Simulation summary

Q: What does scalar-relativistic PBE0 give for the lithium–germanium neutral-atom pair in isolation (lowest electronic state found, relative to the separated-atom limit) (remark: not checked against measurements)?
A: The two-body interaction energy at 0.3 Å separation is 794.4 eV, the two-body interaction energy at 0.35 Å separation is 552.1 eV, the two-body interaction energy at 0.4 Å separation is 401.1 eV, the two-body interaction energy at 0.45 Å separation is 300.1 eV, the two-body interaction energy at 0.5 Å separation is 227.6 eV and the two-body interaction energy at 0.6 Å separation is 132.8 eV.

Task: estimate the PBE0-D3(BJ)//ωB97X-D3(BJ) result for gaseous IF3 (name: iodine trifluoride) (remark: not checked against measurements).
Answer: ionisation energy (vertical) 11.15 eV, adiabatic ionization energy 11.00 eV, vertical electron affinity 1.41 eV, electron affinity (adiabatic) 2.75 eV and vertical electron detachment energy of the anion 4.00 eV

Task: estimate the r2SCAN+rVV10 result for the reaction Hf-O + H2O → Hf-OH + H-O of one molecule with one Hf-O bond in HfSiO4 with an amorphous structure (one representative site: d(Hf–O) = 1.98 Å, ∠Hf–O–Si = 134°, attacked Hf neighbors 6 O, leaving O neighbors 1 Si + 1 Hf) (remark: barely checked against measurements; a learned potential made the glass; other bonds change too; probably about 0.2 eV too low, to judge by coupled cluster on molecules; the search is unsure in glasses with a metal; includes the molecule's move from another atom, where it may react more easily; the attacked bond doesn't fully break).
Answer: barrier height from the molecule's lowest-energy configuration adjacent to the bond 1.68 eV

Q: What does LAK give for Sc3GaC [Pm-3m] (r2SCAN structure) (remark: its Fermi surface is small, so slight doping could change this greatly)?
A: The G/A (ballistic) across (001) is 0.0405 ×10¹⁵ S/m², the G/A (ballistic) across (110) is 0.0368 ×10¹⁵ S/m² and the G/A (ballistic) across (111) is 0.0375 ×10¹⁵ S/m².

Task: estimate the scalar-relativistic r2SCAN result for the phosphorus–germanium neutral-atom pair in isolation (lowest state found, positive when the dipole vector (− to +) points toward Ge).
Answer: electric dipole moment at an internuclear distance of 0.2 Å -0.03 D, electric dipole moment at an internuclear distance of 0.25 Å -0.17 D, electric dipole moment at an internuclear distance of 0.3 Å -0.21 D, electric dipole moment at an internuclear distance of 0.35 Å -1.74 D, electric dipole moment at an internuclear distance of 0.4 Å -2.79 D and electric dipole moment at an internuclear distance of 0.45 Å -1.00 D

Task: estimate the scalar-relativistic ωB97M-V result for an isolated pair of neutral Ba and Hg atoms (lowest electronic state found, relative to the separate atoms) (remark: not checked against measurements).
Answer: two-body interaction energy at 1.5 Å separation 47.60 eV, two-body interaction energy at 1.6 Å separation 33.12 eV, two-body interaction energy at 1.8 Å separation 16.67 eV, two-body interaction energy at 2 Å separation 8.857 eV, two-body interaction energy at 2.2 Å separation 4.978 eV and two-body interaction energy at 2.4 Å separation 2.876 eV

Task: estimate the r2SCAN+rVV10//rev-vdW-DF2 result for cyclo[CH(SiCl3)CHCHCHCH]* on Si-terminated tetragonal MoSi2(112) (remark: the same calculation in rev-vdW-DF2 missed its lab check on binding energies).
Answer: harmonic ΔG_ads at 200 °C, 10 Pa -0.50 eV, harmonic ΔG_ads at 300 °C, 10 Pa -0.19 eV and harmonic ΔG_ads at 400 °C, 10 Pa 0.12 eV

Task: estimate the DFT (PBEsol) result for Pca2₁ Hf0.5Zr0.5O2 (epitaxially strained to the (001) plane of the polar phase at +2% biaxial strain, in its own lowest-energy orientation, single Hf16Zr16O64 SQS) (remark: not checked against measurements).
Answer: shortest lattice parameter of the pseudocubic cell 4.972 Å, pseudocubic lattice parameter b_pc, with a_pc ≤ b_pc ≤ c_pc 5.135 Å and maximum pseudocubic lattice parameter 5.347 Å

Q: What does optB88-vdW//r2SCAN+rVV10 give for the reaction Ru(C6H6)(chd) → Ru(chd)* + C6H6* (Ru(C6H6)(chd) = (benzene)(1,3-cyclohexadiene)ruthenium) at a full inhibitor layer of acetylacetone (enol) (bound by Hacac → C5H7O2* + ½ H2; 3.4 per nm²), less one molecule per cell, on bare TiN(100) surface (A = 1.78 nm² per cell) (remark: not checked against measurements; from a constrained structure, not a true saddle)?
A: The transition-state energy relative to the separated reactants is 0.76 eV and the inhibitor-induced shift in transition-state energy (inhibited minus uninhibited surface, each at its best site) is 1.74 eV.

Task: estimate the r2SCAN+rVV10//rev-vdW-DF2 result for *Al(N(CH3)2)3I → *Al(N(CH3)2)3 + *I on γ-TiAl(110) (Al-terminated) (remark: this method puts whole depositions too far uphill; the slab's lower magnetic state isn't used).
Answer: reaction energy for separately adsorbed reactants and products -0.16 eV

Task: estimate the hybrid DFT (HSE06) result for scandium on the magnesium site (Sc_Mg) in MgO (defect charge of +1).
Answer: direction-independent on-site spring constant k of scandium 20.9 eV/Å²

Task: estimate the r2SCAN+rVV10 result for wurtzite BeO (stress-free, space group P63mc) (remark: not checked against measurements; the wurtzite cell's phonons weren't tested).
Answer: average Be bond length 1.645 Å and effective CN of Be atoms 4

Task: estimate the rev-vdW-DF2//r2SCAN+rVV10 result for the etch step *IrF + *F → IrF2(g) (the Ir is an adatom, and takes F from the terrace) on Ir(111) with a terrace F density of 3.9 per nm² (surface area of 1.02 nm² per cell) (remark: not checked against measurements).
Answer: reaction energy to the most stable adsorbed product state found 0.45 eV

Q: What does RPBE-D3(0) on r2SCAN+rVV10 geometries give for one He atom on free-standing graphene with a divacancy (remark: r2SCAN+rVV10 missed its lab check on the few such cases measured; partly strain, at r2SCAN+rVV10's lattice constant)?
A: The ΔE_TS for permeation (vs. free gas) is 3.24 eV and the activation energy for permeation from the physisorbed state is 3.26 eV.

Task: estimate the LAK + Landauer transport result for the hcp Ru(0001) / C11b WSi2(110) junction (bottom-up layer order, 3:1 surface-cell ratio, up to 2% applied strain, close-packed rows parallel) (remark: the same calculation in r2SCAN missed its lab check on sharp joins of pure metals; an idealized interface; sensitive to the cell, as the crystal has few channels).
Answer: resistance–area product (RA) 13.3 fΩ m², mean electron reflection probability for incidence from the lower Ru 96.7 %, R̄ for electrons incident from the upper WSi2 55.8 % and Landauer G/A 0.05728 ×10¹⁵ S/m²

Task: estimate the harmonic transition-state theory on RPBE//rev-vdW-DF2 result for the reaction Ir(acac)(CO)2* → Ir(CH3C(O)CHC(CH2)O)(CO)2* + H* on Al/Ir-terminated IrAl(110) (acac: acetylacetonate).
Answer: log10 k_fwd (s⁻¹) at 200 °C -1.4, log10 k_fwd (s⁻¹) at 300 °C 0.8, log10 k_fwd (s⁻¹) at 400 °C 2.4, log10 of the reverse reaction rate per site in s⁻¹ at unit coverages and 300 °C 1.6 and log10 of the reactive sticking coefficient at 300 °C -10.4